BaBi5 (Immm)
functional: r²SCAN+rVV10
shear modulus G: 9.8 GPa
Young's modulus E: 27.0 GPa
Poisson ratio (ν): 0.38
density: 9.54 g/cm³
bulk modulus of elasticity: 37.5 GPa
universal anisotropy: 4.1

Y2Sc3Ni2 (C2/m)
functional: r2SCAN
shear modulus G: 24.2 GPa
Young's modulus E: 63.9 GPa
Poisson ratio (ν): 0.32
density: 4.60 g/cm³
bulk modulus of elasticity: 58.3 GPa
universal anisotropy: 0.30